Calculated properties

monoclinic HgMn3S2Te2 (Cm, #8) | HSE | net magnetic moment: 0.00 μB/atom
tetragonal rubidium nickel oxide (Rb2NiO2) (I4/mmm, #139) | HSE | net magnetic moment: 0.40 μB/atom
triclinic AgF6O2 (P-1, #2), pressurized to 1 GPa | HSE06+D3(BJ) (remark: doubtful: the cell isn't fully relaxed) | net magnetic moment: 0.11 μB/atom
monoclinic nickel aluminum sulfide (NiAl2S4) (C2/m, #12), with the lattice vectors of NiGa2S4 | optB86b-vdW | net magnetic moment: 0.00 μB/atom
CoPt8 (I4/mmm), +0.75% biaxial strain in the (001) plane | r²SCAN | net magnetic moment: 0.46 μB/atom
monoclinic Co2Gd2Ge3Si3 (C2, #5) | GGA-PBEsol | net magnetic moment: 1.37 μB/atom
rhombohedral cesium erbium sulfide (CsErS2) (R-3m, #166) | GGA-PBEsol | net magnetic moment: 0.75 μB/atom
Fe6GaGe (P4/mmm) | GGA-PBEsol | net magnetic moment: 1.66 μB/atom
orthorhombic Pd4Ni intermetallic (Fmmm, #69) | optB86b-vdW+SOC | net magnetic moment: 0.38 μB/atom
SmIr2Si2 (I4/mmm) | GGA-PBEsol | net magnetic moment: 1.13 μB/atom
tetragonal strontium manganese oxide (Sr2MnO4) (I4/mmm, #139), biaxially strained by +1.2% in the (100) plane | r²SCAN (remark: not the ground state) | net magnetic moment: 0.43 μB/atom
monoclinic platinum manganese telluride (PtMnTe4) (P2/m, #10) | DFT-LDA (remark: not the ground state) | net magnetic moment: 0.47 μB/atom
CoCuIn2 (Imm2) | GGA-PBEsol | net magnetic moment: 0.05 μB/atom
orthorhombic lithium iron chloride (LiFeCl4) (Cmmm, #65) | PBE0 | net magnetic moment: 0.00 μB/atom
tetragonal Fe2CuAl3 intermetallic (P4/mmm, #123), under uniaxial strain of +1.5% in the [110] direction | DFT-LDA | net magnetic moment: 0.05 μB/atom
orthorhombic Ta2AlCo5 intermetallic (C222, #21), under uniaxial strain of +1.2% in the [100] direction | optB86b-vdW | net magnetic moment: 0.23 μB/atom